Relaxed structures from a DFT study of these cases:
- In in place of one Si atom in the top plane of the Co/Si-terminated CoSi2(110) surface
- In in place of one Si atom 1.9 Å below the Co/Si-terminated CoSi2(110) surface
- In in place of one Si atom 3.8 Å below the Co/Si-terminated CoSi2(110) surface

They can include metastable forms, forms that only their symmetry keeps from distorting, and reference structures, such as a clean host or a free molecule. Many lattices were held, and may come from another functional. Learned potentials proposed many of the starting structures, and made any amorphous part.

A slab (24 Co, 1 In and 47 Si atoms), relaxed in rev-vdW-DF2 with the first 24 atoms held:
72
Lattice="9.2596 0 0 -3.0865 8.73 0 0 0 23" pbc="T T F"
Si 0.772 1.091 5.5
Co 3.086 1.091 5.5
Si 5.401 1.091 5.5
Co 0 3.274 5.5
Si 2.315 3.274 5.5
Si 6.945 3.274 5.5
Si -0.772 5.456 5.5
Si 3.858 5.456 5.5
Co 6.173 5.456 5.5
Si 0.772 7.639 5.5
Co 3.086 7.639 5.5
Si 5.402 7.639 5.5
Co 0 0 7.39
Si 2.315 0 7.39
Si 6.945 0 7.39
Si -0.772 2.183 7.39
Si 3.858 2.183 7.39
Co 6.173 2.183 7.39
Si 0.772 4.365 7.39
Co 3.087 4.365 7.39
Si 5.401 4.365 7.39
Si -2.315 6.548 7.39
Co 0 6.548 7.39
Si 2.315 6.548 7.39
Si 0.77 1.09 9.287
Co 3.086 1.091 9.285
Si 5.401 1.094 9.286
Co -0.002 3.273 9.3
Si 2.312 3.273 9.283
Si 6.942 3.273 9.287
Si -0.773 5.454 9.284
Si 3.855 5.456 9.284
Co 6.171 5.458 9.285
Si 0.769 7.637 9.284
Co 3.087 7.642 9.28
Si 5.402 7.641 9.287
Co -0.001 0.001 11.182
Si 6.947 0.009 11.164
Si 3.849 2.189 11.179
Co 6.169 2.186 11.182
Si 8.482 2.18 11.185
Si 0.766 4.363 11.201
Co 3.079 4.365 11.171
Si 5.391 4.36 11.162
Si -2.311 6.545 11.18
Co -0.004 6.544 11.172
Si 2.305 6.539 11.155
Si -0.779 8.722 11.162
Co 3.076 1.077 13.027
Co 6.154 5.447 13.029
Co 3.078 7.635 13.008
Si 0.757 1.068 13.111
Si 5.39 1.083 13.086
Co -0.021 3.252 13.051
Si 2.301 3.284 13.112
Si 6.92 3.257 13.11
Si 3.838 5.445 13.089
Si -0.766 5.452 13.113
Si 0.759 7.623 13.089
Si 5.389 7.632 13.086
Si 8.382 2.041 14.857
Si 3.802 2.176 14.926
Si 5.389 4.347 14.909
Si 6.949 6.498 14.926
Si 2.315 6.558 14.902
Si -0.792 8.72 14.91
Co 6.101 2.147 14.958
Co 3.119 4.38 14.976
Co -0.005 6.591 14.977
Si 3.819 8.681 14.965
Co 6.157 8.656 14.958
In 0.606 4.144 15.624

A slab (24 Co, 1 In and 47 Si atoms), relaxed in rev-vdW-DF2 with the first 24 atoms held:
72
Lattice="9.2596 0 0 -3.0865 8.73 0 0 0 23" pbc="T T F"
Si 0.772 1.091 5.5
Co 3.086 1.091 5.5
Si 5.401 1.091 5.5
Co 0 3.274 5.5
Si 2.315 3.274 5.5
Si 6.945 3.274 5.5
Si -0.772 5.456 5.5
Si 3.858 5.456 5.5
Co 6.173 5.456 5.5
Si 0.772 7.639 5.5
Co 3.086 7.639 5.5
Si 5.402 7.639 5.5
Co 0 0 7.39
Si 2.315 0 7.39
Si 6.945 0 7.39
Si -0.772 2.183 7.39
Si 3.858 2.183 7.39
Co 6.173 2.183 7.39
Si 0.772 4.365 7.39
Co 3.087 4.365 7.39
Si 5.401 4.365 7.39
Si -2.315 6.548 7.39
Co 0 6.548 7.39
Si 2.315 6.548 7.39
Si 0.77 1.088 9.286
Co 3.086 1.1 9.281
Si 5.404 1.1 9.295
Co 0.009 3.276 9.281
Si 2.321 3.282 9.29
Si 6.948 3.262 9.292
Co 6.178 5.44 9.287
Si -0.764 5.462 9.295
Si 3.858 5.455 9.291
Si 0.76 7.637 9.292
Co 3.07 7.637 9.287
Si 5.382 7.611 9.256
Co 6.126 8.663 11.099
Si 3.875 2.204 11.16
Co 6.181 2.181 11.199
Si 8.477 2.195 11.161
Si 0.788 4.388 11.159
Co 3.099 4.382 11.182
Si 5.414 4.367 11.194
Si 6.942 6.53 11.187
Co -0.003 6.554 11.2
Si 2.314 6.56 11.194
Si -0.756 8.723 11.161
Si 3.843 8.721 11.187
Co 3.243 1.098 13.027
Co -0.046 3.423 13.026
Si 5.478 1.112 13.149
Si 2.35 3.323 13.12
Si 6.943 3.267 13.137
Si 3.847 5.44 13.12
Si -0.777 5.534 13.149
Co 6.165 5.457 13.089
Si 0.767 7.634 13.137
Co 3.091 7.631 13.09
In 0.76 1.075 13.201
Si 5.379 7.606 13.162
Si 5.385 4.338 14.946
Si 2.295 6.523 14.945
Si 3.865 2.165 14.968
Co 6.202 2.188 15.036
Si 0.753 4.363 14.969
Co 3.088 4.367 15.005
Si 6.936 6.549 14.981
Co -0.003 6.575 15.037
Si 3.864 8.722 14.98
Si 2.434 0.037 15.074
Si -0.775 2.308 15.076
Co 6.111 8.641 15.236

A slab (24 Co, 1 In and 47 Si atoms), relaxed in rev-vdW-DF2 with the first 24 atoms held:
72
Lattice="9.2596 0 0 -3.0865 8.73 0 0 0 23" pbc="T T F"
Si 0.772 1.091 5.5
Co 3.086 1.091 5.5
Si 5.401 1.091 5.5
Co 0 3.274 5.5
Si 2.315 3.274 5.5
Si 6.945 3.274 5.5
Si -0.772 5.456 5.5
Si 3.858 5.456 5.5
Co 6.173 5.456 5.5
Si 0.772 7.639 5.5
Co 3.086 7.639 5.5
Si 5.402 7.639 5.5
Co 0 0 7.39
Si 2.315 0 7.39
Si 6.945 0 7.39
Si -0.772 2.183 7.39
Si 3.858 2.183 7.39
Co 6.173 2.183 7.39
Si 0.772 4.365 7.39
Co 3.087 4.365 7.39
Si 5.401 4.365 7.39
Si -2.315 6.548 7.39
Co 0 6.548 7.39
Si 2.315 6.548 7.39
Co 6.137 5.406 9.23
Si 0.773 1.103 9.291
Co 3.092 1.099 9.28
Si 5.409 1.1 9.303
Co 0.005 3.279 9.287
Si 2.32 3.284 9.303
Si 6.943 3.261 9.3
Si -0.732 5.45 9.279
Si 3.846 5.45 9.3
Si 0.782 7.644 9.291
Co 3.09 7.646 9.287
Si 5.382 7.674 9.279
Si 2.346 0.043 11.192
Si 6.937 0.015 11.193
Co -0.04 0.146 11.219
Si 3.855 2.179 11.196
Co 6.162 2.187 11.219
Si 8.464 2.246 11.191
Si 5.373 4.325 11.242
Si 0.788 4.362 11.193
Co 3.094 4.356 11.219
Si 2.383 6.547 11.191
Co 0.151 6.559 11.219
In 6.941 6.543 11.267
Co 3.092 1.1 13.069
Si 5.409 1.09 13.149
Co -0.007 3.283 13.066
Si 2.31 3.281 13.149
Co 3.097 7.636 13.066
Si 0.773 1.106 13.165
Si 6.938 3.228 13.173
Si 3.816 5.435 13.173
Si -0.705 5.453 13.205
Si 0.785 7.645 13.166
Si 5.375 7.701 13.205
Co 6.12 5.382 13.31
Si -2.245 6.647 14.94
Si 2.348 0.047 15.013
Si 3.824 2.135 15.021
Co 6.172 2.119 15.046
Si -0.767 2.226 14.998
Si 5.295 4.215 14.993
Si 0.718 4.337 15.02
Co 3.026 4.343 15.046
Si 2.354 6.567 14.999
Si 3.849 8.67 15.02
Co 0.013 0.04 15.052
Co 0.033 6.574 15.052
